Simulation summary

According to DFT-r2SCAN, GaAs (F-43m, no. 216) ((110)[001] shear loading, all other σ_ij = 0) has a length of the most stretched Ga–As bond at 0% shear strain of 2.455 Å, a length of the most stretched Ga–As bond at 1.4% shear strain of 2.463 Å, a length of the most stretched Ga–As bond at 3.5% shear strain of 2.476 Å, a length of the most stretched Ga–As bond at 7% shear strain of 2.499 Å, a length of the most stretched Ga–As bond at 10.5% shear strain of 2.525 Å and a length of the most stretched Ga–As bond at 14% shear strain of 2.557 Å.